First-principles data

Formula, Symmetry, System, Theory, Volume per atom [Å3/atom]
CdAg5 intermetallic, F-43m, -, MACE-MPA-0 (machine-learned potential), 19.9
ZrMo3S5Te3, P3m1, -, r2SCAN+D3(BJ), 21.2
Pd2Ga2Al intermetallic, P-3m1, -, PBEsol, 15.9
WTe2 (tungsten telluride), C2/m, -, r2SCAN+rVV10, 26.5
CdHg4Se5 (cadmium mercury selenide), I-4, -, N12, 29.4
In5As4Sb, I-4m2, +1.6% axial strain in the [001] direction, HISS+SOC, 29.2
CaAg2GeS4, I222, -0.75% axial strain in the [100] direction, MS0, 22.6
alpha-NaFeO2-type SrHfN2, R-3m, -, r2SCANh, 14.1
CoMo3, Immm, -, SevenNet-l3i5 (machine-learned potential), 14.7
ZnTiN2 (zinc titanium nitride), I-42d, -, r²SCAN, 12.0
Hg2Cd2SeTe3, Fmm2, -, r²SCAN, 33.8
Ba2NaO3 (barium sodium oxide), Immm, -, HSE06, 18.4